1. TaMo2 [Fd-3m]: DFT-LDA density of electronic states g(E) within roughly 0.2 eV on either side of the Fermi level 1.093 states/eV per atom
2. Rh3Pb2S2 [R-3m], -0.8% biaxial strain in the (0001) plane: rVV10+SOC density of electronic states g(E) within roughly 0.2 eV on either side of the Fermi level 0.530 states/eV per atom
3. CaMnRhP2 [I-4m2]: DFT-LDA density of electronic states g(E) within roughly 0.2 eV on either side of the Fermi level 0.427 states/eV per atom
4. CaCu4As2 [R-3m], +1.2% shear deformation between [11-20] and [1-100]: DFT-LDA density of electronic states g(E) within roughly 0.2 eV on either side of the Fermi level 0.200 states/eV per atom
5. Li3YBi2 [P-3m1]: rev-vdW-DF2 density of electronic states g(E) within roughly 0.2 eV on either side of the Fermi level 0.083 states/eV per atom
6. MoCoIrGe [F-43m]: rev-vdW-DF2 density of electronic states g(E) within roughly 0.2 eV on either side of the Fermi level 0.673 states/eV per atom, average Fermi velocity 2.436 10⁵ m/s
7. Mg5PdIn2 [I4/mmm], +0.5% biaxial strain in the (001) plane: GGA-PBEsol (remark: doubtful) density of electronic states g(E) within roughly 0.2 eV on either side of the Fermi level 0.332 states/eV per atom
8. LaSb [P63/mmc]: BLYP density of electronic states g(E) within roughly 0.2 eV on either side of the Fermi level 0.126 states/eV per atom, energy difference ΔE with respect to the P4/mmm phase -245.6 meV per atom
9. WMnFeGa [F-43m]: OFR2 density of electronic states g(E) within roughly 0.2 eV on either side of the Fermi level 0.115 states/eV per atom
10. V2Nb2Ge3 [R-3m]: GGA-PBEsol density of electronic states g(E) within roughly 0.2 eV on either side of the Fermi level 0.740 states/eV per atom
11. WOS [P4/nmm]: HSE density of electronic states g(E) within roughly 0.2 eV on either side of the Fermi level 0.285 states/eV per atom
12. CoCu2Al4 [Cmmm]: rSCAN density of electronic states g(E) within roughly 0.2 eV on either side of the Fermi level 0.274 states/eV per atom
13. Hf3ZrSi2Te2 [P3m1]: HSE density of electronic states g(E) within roughly 0.2 eV on either side of the Fermi level 0.196 states/eV per atom
14. Ta2V4FeIr [Pm], ε_[010] = -0.5%, uniaxial: optPBE-vdW density of electronic states g(E) within roughly 0.2 eV on either side of the Fermi level 0.720 states/eV per atom
15. Sr2FeNbO6 [C2/m]: DFT-LDA (remark: not the ground state) density of electronic states g(E) within roughly 0.2 eV on either side of the Fermi level 0.368 states/eV per atom, near-EF spin polarization -0.13 %, highest spin moment of any atom 3.444 μB
16. TaPd [P4/nmm], -2% uniaxial strain along [100]: MS-PBEl density of electronic states g(E) within roughly 0.2 eV on either side of the Fermi level 0.525 states/eV per atom, average Fermi velocity 4.656 10⁵ m/s, ΔE vs. the undeformed cell 2.590 meV per atom, tension-positive uniaxial stress -2.344 GPa
17. WNb5Al2 [P-4m2]: GGA-PBEsol density of electronic states g(E) within roughly 0.2 eV on either side of the Fermi level 1.306 states/eV per atom
18. Sc6In2CN [P4/mmm], +0.75% shear deformation between [110] and [001]: optPBE-vdW density of electronic states g(E) within roughly 0.2 eV on either side of the Fermi level 0.395 states/eV per atom
19. ZrTi3Si3Ge [Pm], +3.6% shear deformation between [100] and [010]: vdW-DF3-opt1 density of electronic states g(E) within roughly 0.2 eV on either side of the Fermi level 0.397 states/eV per atom
20. Ba4Pt2AuZn [P-6m2]: optB88-vdW (remark: doubtful: the average over energy may be far from the value at the Fermi level itself, and can even change the other way) density of electronic states g(E) within roughly 0.2 eV on either side of the Fermi level 0.735 states/eV per atom
21. MoCr4In [F-43m], fixed MoCr4Al cell: r²SCAN+rVV10 density of electronic states g(E) within roughly 0.2 eV on either side of the Fermi level 0.562 states/eV per atom
22. IrPtNi2Al4 [I4mm], ε_[110] = -1.5%, uniaxial: r²SCAN density of electronic states g(E) within roughly 0.2 eV on either side of the Fermi level 0.420 states/eV per atom, ΔE vs. the undeformed cell 0.759 meV per atom, tension-positive uniaxial stress -1.492 GPa
23. Au7Zn2 [P-31m]: GGA-PBEsol density of electronic states g(E) within roughly 0.2 eV on either side of the Fermi level 0.284 states/eV per atom
24. Sc2AsTe [R-3m], ε_[11-20] = +1%, uniaxial: r²SCAN+SOC density of electronic states g(E) within roughly 0.2 eV on either side of the Fermi level 0.474 states/eV per atom, average Fermi velocity 4.596 10⁵ m/s